Computed values

amorphous indium gallium zinc oxide with an atomic ratio of In:Ga:Zn = 3:1:2, Zn atom (bonded to 4 O; 2.43 Å from the defect) at interstitial H (charge -1; as a hydroxyl; nearest metals Zn at 2.4 Å, Zn at 2.4 Å, In at 2.6 Å, In at 2.7 Å and In at 2.9 Å) by HSE06 on r2SCAN geometries (remark: such values missed their lab check; a learned potential made the glass; the structure isn't a minimum in HSE06; it may ionize in a larger cell; metals trap two of the electrons, and in HSE06 such forms are almost never as stable as charge +1; includes a lasting rearrangement of the glass) -> quadrupole coupling C_Q of ⁶⁷Zn 27.5 MHz